First-principles data

AlCdInO$_{4}$ (aluminum cadmium indium oxide) (space group R3m) | DFT-PBEsol (remark: without LO-TO splitting) | highest phonon wavenumber at q = 0 (without LO–TO splitting): 672 1/cm